Co$_{2}$Fe$_{2}$Mn [Imm2, No. 44], (010) face, 3.5 Å thick film / DFT (PBEsol) / average nearest-neighbour interatomic distance: 2.413 Å / film thickness t from the outermost nuclear positions: 2.220 Å / shortest interatomic distance d$_{min}$: 2.400 Å
MgZn4O5 [I4/mmm], Cu substituting for Zn (site 2 of 2), 1 in 20 / DFT (PBEsol) / total spin magnetic moment of the cell: 1 μB / maximum atom-resolved spin moment: 0.575 μB
molybdenum monophosphide (MoP) [P-6m2, No. 187], (11-20) face, 9.7 Å thick film / SevenNet-0 (machine-learned potential) / specific surface energy: 1.49 J/m^2
GeSi2O6 [C2] / mBJ / calculated maximum gap around the Fermi energy: 6.902 eV / calculated HOMO-LUMO energy gap ΔE$_{HL}$: 6.902 eV
C40 tantalum disilicide, (0001) face, 4.4 Å thick film / DFT (PBE) / density of electronic states g(E) within roughly 0.2 eV on either side of the Fermi level: 0.603 states/eV per atom
Al$_{3}$Cu [P-3m1, No. 164], (10-10) face, 4.8 Å thick film / DFT (PBE) (remark: doubtful: it includes the strain energy of another functional's geometry) / specific surface energy: 0.61 J/m^2
Sn$_{2}$GeSe$_{6}$ [P-31m, No. 162] / PBE+D3(BJ) / unit-cell parameter a: 6.519 Å / c-axis length: 6.017 Å / calculated density: 5.877 g/cm3 / average nearest-neighbour interatomic distance: 2.626 Å / avg. interlayer spacing: 6.017 Å
YScN2 [P4/mmm] / PET-OMat-S (machine-learned potential) / heat of formation: -1.80 eV/atom